RPBE//r2SCAN+rVV10 predicts that the reaction O-WF5* + H2O + H2O → O-WF4(OH)* + HF + H2O (co-reactant's ligand exchange; following O-H* + WF6 → O-WF5* + HF; the grafted W is bonded to one O of the surface) on hydroxylated (101) surface of α-cristobalite SiO2, 4.9 OH nm⁻², all single silanols (surface supercell of 1.63 nm²) (remark: not checked against measurements) has a coadsorption energy Eco-ads of both molecules before they react, negative if bound of -0.74 eV, a reaction energy with both reactants and products at infinite separation of 0.23 eV, a reaction energy at the most stable site found, from separated reactants to separated products of 0.20 eV, a reaction energy from separated reactants to adsorbed products, before desorption of -0.63 eV and an energy required to desorb both gaseous products of 0.87 eV.
LAK ΔSCF on r2SCAN geometries gives a Ga atom (neighbours O at 1.83, 1.87, 1.88 and 1.92 Å; nearest metal Zn at 2.89 Å; 2.22 Å from the defect) at an O vacancy (charge +2; the missing O was bonded to 2 In and 2 Ga; nearest metals Ga at 2.2 Å, In at 2.3 Å, Ga at 2.3 Å, In at 2.7 Å and Zn at 3.0 Å) in glassy InGaZnO4 (remark: not checked against measurements; a learned potential made the glass; includes a lasting rearrangement of the glass; without the cell's charged background, about 0.2 eV higher per unit of positive charge) a ΔBE(Ga 2p) relative to the Ga mean in the defect-free film of 0.88 eV.